With RPBE on r²SCAN geometries, we obtain for Zn in solid solution in MoC in P-6m2 (element-rich limits at μi = μi(pure element) or where a vacancy formation energy reaches zero, other compounds neglected) (remark: the same calculation in r2SCAN missed its lab check; this route is in doubt) an equilibrium activation energy of diffusion by Mo vacancies, from its most stable site (Mo-rich) of 7.74 eV and an equilibrium activation energy of diffusion by Mo vacancies, from its most stable site (C-rich) of 7.37 eV.